gaseous Ta(NtBu)(OH)3, name: (tert-butylimido)trihydroxotantalum / ωB97M-V//ωB97X-D3(BJ) (remark: not checked against measurements; the ion is at best metastable) / adiabatic electron affinity (AEA): -0.32 eV / anion vertical detachment energy: 1.06 eV
gaseous CH2NH2, name: aminomethyl radical / B2GP-PLYP-D3(BJ)//ωB97X-D3(BJ) (remark: the ion is at best metastable) / adiabatic electron affinity (AEA): -0.63 eV
gaseous HfCl(NH2)3, name: triamidochlorohafnium / CCSD(T)//ωB97X-D3(BJ) (remark: not checked against measurements; the ion is at best metastable; a dipole-bound anion wouldn't show in this basis) / adiabatic electron affinity (AEA): -0.23 eV
gaseous YFCl, name: chlorofluoroyttrium / ωB97M-V//ωB97X-D3(BJ) (remark: not checked against measurements) / adiabatic electron affinity (AEA): 1.34 eV
gaseous GaMe2(NH2), name: amidodimethylgallium / CCSD(T)//ωB97X-D3(BJ) (remark: not checked against measurements; the ion is at best metastable) / adiabatic electron affinity (AEA): -0.27 eV / anion vertical detachment energy: 0.45 eV
gaseous COCl2, name: carbonyl chloride / ωB97M-V//ωB97X-D3(BJ) (remark: not checked against measurements) / adiabatic electron affinity (AEA): 1.20 eV / anion vertical detachment energy: 3.57 eV
gaseous AlHMeCl, name: chlorohydrido(methyl)aluminium / PBE0-D3(BJ)//ωB97X-D3(BJ) (remark: not checked against measurements) / adiabatic electron affinity (AEA): 0.54 eV / anion vertical detachment energy: 1.43 eV
gaseous nPrSH, name: 1-propanethiol / CCSD(T)//ωB97X-D3(BJ) (remark: not checked against measurements; the ion is at best metastable) / AEA (anion consists of loosely bound fragments): -0.65 eV / negative-ion vertical detachment energy (ion made up of loosely held fragments): 2.43 eV
gaseous SiMe3(O2CH), name: (formato)trimethylsilane / ωB97M-V//ωB97X-D3(BJ) (remark: not checked against measurements; the ion is at best metastable) / adiabatic electron affinity (AEA): -0.90 eV / anion vertical detachment energy: 1.34 eV
gaseous TiCl3(acac), name: (acetylacetonato)trichlorotitanium / ωB97M-V//ωB97X-D3(BJ) (remark: not checked against measurements; far from the other functionals) / adiabatic electron affinity (AEA): 2.56 eV / anion vertical detachment energy: 3.06 eV
gaseous AlF3(OMe2), name: (dimethyl ether)trifluoroaluminium / r2SCAN-D4//ωB97X-D3(BJ) (remark: not checked against measurements; the ion is at best metastable; a dipole-bound anion wouldn't show in this basis) / AEA (anion consists of loosely bound fragments): -0.20 eV
gaseous VI2, name: vanadium diiodide / B2GP-PLYP-D3(BJ)//ωB97X-D3(BJ) (remark: not checked against measurements; an electronic state is unsure) / adiabatic electron affinity (AEA): 1.99 eV
gaseous MgH2, name: magnesium dihydride / ωB97M-V//ωB97X-D3(BJ) (remark: not checked against measurements; the ion is at best metastable) / adiabatic electron affinity (AEA): -0.03 eV / anion vertical detachment energy: 0.46 eV
gaseous AuI, name: gold monoiodide / B2GP-PLYP-D3(BJ)//ωB97X-D3(BJ) (remark: not checked against measurements) / adiabatic electron affinity (AEA): 2.06 eV
gaseous Si(GeH3)F2, name: difluoro(germyl)silicon / ωB97M-V//ωB97X-D3(BJ) (remark: not checked against measurements) / adiabatic electron affinity (AEA): 2.21 eV
gaseous IF5, name: iodine pentafluoride / ωB97M-V//ωB97X-D3(BJ) (remark: not checked against measurements; unsure, as CCSD(T) disagrees) / adiabatic electron affinity (AEA): 2.52 eV
gaseous NbO(NH2), name: amidooxoniobium / r2SCAN-D4//ωB97X-D3(BJ) (remark: not checked against measurements; a ground state's spin is unsure) / adiabatic electron affinity (AEA): 0.97 eV / anion vertical detachment energy: 1.16 eV
gaseous SiHNH / ωB97M-V//ωB97X-D3(BJ) (remark: not checked against measurements) / adiabatic electron affinity (AEA): 1.71 eV
gaseous BCl2(OEt), name: dichloro(ethoxy)borane / B2GP-PLYP-D3(BJ)//ωB97X-D3(BJ) (remark: not checked against measurements; the ion is at best metastable; a dipole-bound anion wouldn't show in this basis) / adiabatic electron affinity (AEA): -0.35 eV
gaseous SeF5, name: selenium pentafluoride / CCSD(T)//ωB97X-D3(BJ) / adiabatic electron affinity (AEA): 5.17 eV
gaseous MoOCl, name: chlorooxomolybdenum / B2GP-PLYP-D3(BJ)//ωB97X-D3(BJ) (remark: not checked against measurements; a ground state's spin is unsure) / adiabatic electron affinity (AEA): 1.45 eV / anion vertical detachment energy: 1.47 eV
gaseous BCl2(OH), name: dichloro(hydroxy)borane / PBE0-D3(BJ)//ωB97X-D3(BJ) (remark: not checked against measurements; the ion is at best metastable) / adiabatic electron affinity (AEA): -0.19 eV / anion vertical detachment energy: 1.28 eV
gaseous CH3OSi(CH3)2OSi(CH3)2OCH2 / ωB97M-V//ωB97X-D3(BJ) (remark: not checked against measurements) / adiabatic electron affinity (rearranged anion): 1.51 eV
gaseous Ni(dmap), name: (1-dimethylamino-2-propoxo)nickel / B2GP-PLYP-D3(BJ)//ωB97X-D3(BJ) (remark: not checked against measurements; spin-contaminated; an electronic state is unsure; a ground state's spin is unsure) / adiabatic electron affinity (AEA): 0.52 eV
gaseous H2SO4, name: sulfuric acid / B2GP-PLYP-D3(BJ)//ωB97X-D3(BJ) (remark: not checked against measurements) / AEA (anion consists of loosely bound fragments): 1.95 eV / negative-ion vertical detachment energy (ion made up of loosely held fragments): 4.02 eV
gaseous AlH2(iPr), name: dihydrido(isopropyl)aluminium / PBE0-D3(BJ)//ωB97X-D3(BJ) (remark: not checked against measurements) / adiabatic electron affinity (AEA): 0.41 eV / anion vertical detachment energy: 1.03 eV
gaseous W, name: tungsten atom / ωB97M-V//ωB97X-D3(BJ) (remark: not checked against measurements; a ground state's spin is unsure) / adiabatic electron affinity (AEA): 1.06 eV
gaseous HCl, name: hydrogen chloride / B2GP-PLYP-D3(BJ)//ωB97X-D3(BJ) (remark: not checked against measurements; the ion is at best metastable) / AEA (anion consists of loosely bound fragments): -0.60 eV / negative-ion vertical detachment energy (ion made up of loosely held fragments): 2.25 eV
gaseous Zr(OMe)4, name: tetramethoxozirconium / PBE0-D3(BJ)//ωB97X-D3(BJ) (remark: not checked against measurements; the ion is at best metastable) / adiabatic electron affinity (AEA): -0.50 eV / anion vertical detachment energy: 1.03 eV
gaseous AlBr2(NCMe), name: (acetonitrile)dibromoaluminium / ωB97M-V//ωB97X-D3(BJ) (remark: not checked against measurements) / AEA (anion consists of loosely bound fragments): 2.28 eV
gaseous ZrF3(SMe2), name: (dimethyl sulfide)trifluorozirconium / ωB97M-V//ωB97X-D3(BJ) (remark: not checked against measurements; a ground state's spin is unsure) / adiabatic electron affinity (AEA): 0.47 eV
gaseous TiCl(NH2)2, name: diamidochlorotitanium / PBE0-D3(BJ)//ωB97X-D3(BJ) (remark: not checked against measurements; a ground state's spin is unsure) / adiabatic electron affinity (AEA): 0.52 eV / anion vertical detachment energy: 1.01 eV